Computed values

compound	symmetry	system	functional	remark	result
polar Pca2₁ phase of HfO2 with 18.8 cat.% Cr and compensating vacancies on 4.69% of O sites	-	zero external stress, one Hf26Cr6O61 SQS supercell, one domain, index 1 for the long axis and 3 for the polar axis, pointing along P relative to fluorite	DFT (r2SCAN)	not checked against measurements	elastic constant C44 82 GPa; elastic constant C55 47 GPa; elastic constant C66 86 GPa
O interstitial defect in a low-density amorphous InGaZnO4 network (4.75 g cm⁻³)	-	charge -2, as an oxide ion, with O bonded to Ga at 1.88 Å, Zn at 1.94 Å, In at 2.11 Å, In at 2.28 Å	DFT (r2SCAN)	a learned potential made the glass	highest harmonic wavenumber of the defect's atoms, with the host held 633 cm-1; Bader charge of that O -1.30 e
dissociative attachment of a free electron to IF6 (gas phase, products IF5⁻ and F)	-	-	r2SCAN-D4//ωB97X-D3(BJ)	not checked against measurements	thermochemical threshold energy at 0 K -1.17 eV
CH3NCH/CoSi2(110) with mixed Co/Si termination	-	-	rev-vdW-DF2	-	shortest bond from adsorbate C to surface Si 1.86 Å; shortest bond from adsorbate N to surface Si 1.86 Å; C-H bond length within the adsorbate 1.10 Å; longest C-N bond length within the adsorbate 1.47 Å
MoOI on the (111) surface of molybdenum	-	-	optB88-vdW//rev-vdW-DF2	the same calculation in rev-vdW-DF2 missed its lab check	adsorption energy (negative if bound) -7.17 eV; formation energy (against Mo(s), HI(g), H2O(g) and H2(g)) -4.01 eV
rhombohedral YOF	R-3m, no. 166	Zr_Y	DD-RSH-CAM	-	distance from the Zr atom to its nearest neighbour, O (charge -2) 2.21 Å; displacement of the Zr atom from the lattice site (charge -2) 0.32 Å; distance from the Zr atom to its nearest neighbour, O (charge -3) 2.07 Å; displacement of the Zr atom from the lattice site (charge -3) 0.35 Å
the gas-phase reaction RuO4 + B(OH)(OSiH3)2 → RuO3(OB(OSiH3)2)(OH)	-	second reactant: a molecular model of boron's hydroxyl; surface modeled: silica	PW6B95-D3(BJ)//ωB97X-D3(BJ)	not checked against measurements; a species has a lower, rearranged form	reaction enthalpy at 298 K 110.7 kJ/mol
Ga-substituted Al0.75Sc0.25N in the zinc blende structure, with a Ga cation site fraction of 8.33%	-	fully relaxed, single Al32Sc12Ga4N48 SQS	r2SCAN+rVV10	-	effective coordination number of N 3.9; mean bond length of N 1.938 Å
AlN (wurtzite), Be content 16.7% and Si content 16.7% of cation sites	-	fully relaxed, single Al32Be8Si8N48 SQS	DFT (PBEsol)	the same calculation in r2SCAN+rVV10 missed its lab check	optical permittivity perpendicular to c 4.63; optical permittivity along c 4.86
Si-on-Ru substitutional defect at a CsCl-type RuAl Σ5 (210)[001] symmetric tilt CSL boundary	-	number of solute atoms per unit GB area = 2.51 nm⁻²	PBEsol + Landauer transport	the same calculation in r2SCAN missed its lab check on pure metals' clean boundaries; the solute changed the boundary's structure; may not be converged	specific resistance added to the clean boundary's 0.66 fΩ m²; specific resistance 2.36 fΩ m²; mean electron reflection probability 76.0 %; Landauer conductance per area 0.3220 ×10¹⁵ S/m²
gas-phase oxidative-addition pathway from Pt(CH3)2 + SiH4 to PtH(SiH3)(CH3)2	-	-	ωB97X-D3(BJ)	a species has a lower, rearranged form; the bond is only partly broken in the product	reaction entropy at 298 K and 1 bar -128.9 J/(mol K); zero-point contribution to the reaction enthalpy 8.2 kJ/mol
amorphous SiO2 with 4.1 OH groups/nm²	-	C atom (in C4H10O2Si; bonded to 2 H, O and C; one of 2 alike) of the adsorbed product of the step O-H* + O-Si(OEt)3* → (O)2Si(OEt)2* + EtOH (earlier: Si(OEt)4 binds at O-H and loses OEt as EtOH), surface coverage 0.69 nm⁻²	r2SCAN ΔSCF on r2SCAN+rVV10 geometries	not checked against measurements; one small patch, and a learned potential made the glass; the surface is metastable, as it has a lower form; the product may have lower forms	core-level C 1s binding-energy shift (relative to C bonded to 2 H, O and C in gaseous Si(OEt)4) 0.22 eV; initial-state part of the C 1s shift (relative to C bonded to 2 H, O and C in gaseous Si(OEt)4) 0.76 eV; final-state (screening) part of the C 1s shift (relative to C bonded to 2 H, O and C in gaseous Si(OEt)4) -0.54 eV
gaseous TeCl(OEt)⁺	-	doublet, cation of: chloro(ethoxo)tellurium	ωB97X-D3(BJ)	-	Hirshfeld charge on the Te atom 0.84 e; Hirshfeld charge on the Cl atom 0.06 e; Hirshfeld charge on the ethoxo ligand 0.10 e; Hirshfeld spin population on the Te atom 0.71; Hirshfeld spin population on the Cl atom 0.10; Hirshfeld spin population on the ethoxo ligand 0.19
cubic AlLi	Fd-3m, no. 227	V_Li	DFT (r2SCAN)	-	relaxation volume (256-site supercell) -5.6 Å³; distance from the vacant site to the nearest Li atom 2.49 Å
otherwise H-terminated Si(110)	-	band of the antisymmetric Si-H stretch of SiH3 bonded to Ge (one mode per cell) at the reacting site after the step SiH4(g) → SiH3* + H* (at two bonded surface atoms (bare Ge and bare Ge)), cell covering 1.3 square nanometres	rev-vdW-DF2	not checked against measurements; the product may have lower forms	infrared intensity (per cell, field normal to the surface) 0.2 km/mol
I abstraction from SiI2N(C(CH3)(NCH3))(CH3)* by the Si-terminated IrSi(011) surface (lattice constants b < a < c) to give SiIN(C(CH3)(NCH3))(CH3)* and I*	-	-	rev-vdW-DF2	not checked against measurements	reaction energy (each species adsorbed separately) -0.81 eV
freestanding (001)-oriented Hf0.5Zr0.5O2 thin film 6 cation layers thick, cut from the ferroelectric orthorhombic Pca2_1 phase	-	after uptake of 4 H2O on each of the two surfaces of a 26 Å² cell, polar axis [001], Hf and Zr occupying alternate planes, face polarity assigned from the original cut	r2SCAN+rVV10	not checked against measurements; the film left that phase as it relaxed, and what it became depends on the search	excess stress per face along the cell's 5.04 Å edge (positive if tensile) -6.36 N/m; excess stress per face perpendicular to the cell's 5.04 Å edge (positive if tensile) -6.89 N/m; magnitude of the shear excess stress per face along the cell's 5.04 Å edge 0.06 N/m
baddeleyite (ZrO2)	-	F_O-Si_Zr, defect charge +1, O site with CN = 3, host d(O–Zr) = 2.05–2.16 Å	DFT (r2SCAN)	-	Bader charge of O (one atom 1.9 Å from the defect's centre) -1.41 e; Bader charge of O (one atom 2.0 Å from the defect's centre) -1.45 e; Bader charge of O (one atom 2.1 Å from the defect's centre) -1.46 e; Bader charge of O (one atom 2.3 Å from the defect's centre) -1.47 e; Bader charge of O (one atom 2.6 Å from the defect's centre) -1.28 e; Bader charge of O (one atom 3.0 Å from the defect's centre) -1.49 e
amorphous Ga-Zn oxide (Ga:Zn = 5:1)	-	Zn atom (bonded to 4 O; 3.78 Å from the defect) at interstitial H (charge -1; as H on metal; nearest metals Ga at 1.7 Å, Ga at 2.0 Å, Ga at 2.5 Å, Zn at 2.9 Å and Ga at 3.1 Å)	LAK on r2SCAN geometries	such values missed their lab check; a learned potential made the glass; usually not the lowest form at this charge	quadrupole coupling C_Q of ⁶⁷Zn 39.1 MHz
aqueous cleavage of the Si-O bond of Si(OH)2-O in the ring Si(OH)2O(SiH2O)4 (a cluster model of SiO2) by acid hydrolysis with H3O⁺	-	explicit solvation by 3 further H2O, 1 mol dm⁻³ etchant, by an associative mechanism	ωB97M-V/SMD//B3LYP-D4	this method missed its lab check; probably too high, as the hydronium must stay beside the bond	Gibbs energy of the reactant complex relative to the separated reactants (25 °C) 28.3 kJ/mol; Gibbs energy of the first transition state relative to the separated reactants (Si-O forms, 25 °C) 76.4 kJ/mol; Gibbs energy of the first intermediate relative to the separated reactants (adduct, 25 °C) 76.0 kJ/mol; Gibbs energy of the second transition state relative to the separated reactants (H transfer, 25 °C) 86.2 kJ/mol; Gibbs energy of the second intermediate relative to the separated reactants (adduct, 25 °C) 83.0 kJ/mol; Gibbs energy of the third transition state relative to the separated reactants (Si-O breaks and 2 H transfers, 25 °C) 87.4 kJ/mol
amorphous In-Zn oxide (In:Zn = 1:1)	-	nearest metal to an H on metal at an O vacancy holding two H (charge 0)	DFT (r2SCAN)	such values missed their lab check, which had only other elements; a learned potential made the glass; most sites include a lasting rearrangement of the glass	size of the quadrupole coupling C_Q of ¹¹⁵In (mean over 5 sites where that is In) 265 MHz; size of the quadrupole coupling C_Q of ¹¹⁵In (lowest of 5 sites where that is In) 102 MHz; size of the quadrupole coupling C_Q of ¹¹⁵In (highest of 5 sites where that is In) 396 MHz; scatter (1σ) of the size of the quadrupole coupling C_Q of ¹¹⁵In (over 5 sites where that is In) 109 MHz
4H-SiC	-	Co_Si, 4H polytype, charge -2, spin 3/2, on the hexagonal site of Si, about C3v symmetry, nucleus: Si with 4 C at 1.82 to 1.91 Å, 3.07 Å from the atom with the most spin, mean of 6 alike	hybrid DFT (HSE06)	-	net spin on the atom (in its Voronoi cell) 0.014 electrons; net s spin on the atom (in its PAW sphere) 0.001 electrons; net d spin on the atom (in its PAW sphere) 0.004 electrons
half-Heusler NiMgSb	-	-	LAK	not checked against measurements	ballistic conductance per area (across the (001) plane) 0.704 ×10¹⁵ S/m²; ballistic conductance per area (across the (110) plane) 0.694 ×10¹⁵ S/m²; ballistic conductance per area (across the (111) plane) 0.737 ×10¹⁵ S/m²; ballistic conductance per area (mean over all planes) 0.713 ×10¹⁵ S/m²
TiO2 in the rutile structure	-	(101) film clamped to the lattice of SnO2, space group Pc	r2SCAN+rVV10	not checked against measurements	share of O in the valence band edge 0.96; share of Ti in the conduction band edge 0.96
layer of C6H6 adsorbed on the silicon/titanium-terminated (131) face of TiSi2 in the C54 structure (indexed with a < b < c)	-	1.84 nm² of surface per periodic cell	rev-vdW-DF2	-	work function (0.5 per nm²) 4.03 eV; mean Bader charge per adsorbate (0.5 per nm²) -0.34 e; work function (1.1 per nm²) 3.79 eV; mean Bader charge per adsorbate (1.1 per nm²) -0.37 e; work function (1.6 per nm²) 3.62 eV; mean Bader charge per adsorbate (1.6 per nm²) -0.29 e
Al2Lu in the amorphous state	-	prepared by the melt-quenching technique	DFT (PBEsol)	a learned potential made the glass	typical distance from Lu to the nearest Lu 3.35 Å; typical distance from Lu to the nearest Al 2.89 Å; typical distance from Al to the nearest Al 2.64 Å
lone K atom on a substrate-free h-BN monolayer with a four-atom hole left by taking out one B and its three nearest neighbours	-	-	r2SCAN+rVV10	this method missed its lab check	binding energy (at its deepest site, against the free atom, positive if bound) 0.89 eV; energy relative to the free atom (at the transition state for passing through) 1.74 eV; energy relative to bulk K (at its deepest site) 0.03 eV; energy relative to bulk K (at the transition state for passing through) 2.66 eV; energy relative to an adatom on the pristine sheet (at its deepest site) -0.70 eV; energy relative to an adatom on the pristine sheet (at the transition state for passing through) 1.93 eV
Si substituting for Ni at the coincidence interface of NiAl(110) with bcc Ta(110)	-	one solute atom per 0.70 nm², matched at 2:3 surface cells, rotated by 0°, Ta strained by 0.1% and 0.1%	DFT (PBEsol)	the same calculation in r2SCAN missed its lab check; an idealized interface, with no sites tried inside the Ta; a lower, rearranged form isn't counted; the conductor would break within itself first	Rice-Wang change in the work of separation per solute atom (negative if embrittling) (solute on the Ta fracture surface) -0.26 eV
gaseous Ru(chd)(CO)3⁻	-	doublet, rearranged, anion of: tricarbonyl(1,3-cyclohexadiene)ruthenium	ωB97X-D3(BJ)	-	zero-point energy 4.032 eV
orthorhombic Pd2MgCa2	Immm, no. 71	-	RPBE + Boltzmann transport	the same calculation in r2SCAN missed its lab check	phonon-limited resistivity at 295 K (along a) 5.73 μΩ cm; phonon-limited resistivity at 295 K (along b) 6.50 μΩ cm; phonon-limited resistivity at 295 K (along c) 8.07 μΩ cm; phonon-limited resistivity at 295 K (averaged over directions) 6.63 μΩ cm
Ru(0001)/a-TaN/Ru(0001) sandwich with a roughly 10 Å melt-quenched TaN layer between hcp Ru electrodes	-	ground state among 3 small samples only, first-named layer at the bottom, close-packed rows parallel across the stack	r2SCAN + Landauer transport	this method missed its lab check on sharp joins of pure metals; a learned potential made the glass	specific resistance 4.86 fΩ m²; mean electron reflection probability 89.2 %; Landauer conductance per area 0.1834 ×10¹⁵ S/m²
Mo-Te vacancy pair on neighboring sites in free-standing single-layer 2H-MoTe2	-	-	rev-vdW-DF2	such values missed their lab check	transition level above valence band (+1/0) -0.02 eV; transition level below conduction band (+1/0) 1.13 eV; transition level relative to the vacuum level (+1/0) -5.10 eV; transition level above valence band (0/-1) 0.60 eV; transition level below conduction band (0/-1) 0.51 eV; transition level relative to the vacuum level (0/-1) -4.48 eV